We ran ωB97M-V/SMD//B3LYP-D4 with no outer waters on the neutral complex [MoO₂Cl₂(H₂O)₂] in water (distorted octahedral, singlet) and found that its Wiberg bond order from Mo to Cl is 0.65, its Wiberg bond order from Mo to oxo is 1.85 and its Wiberg bond order from Mo to water is 0.19.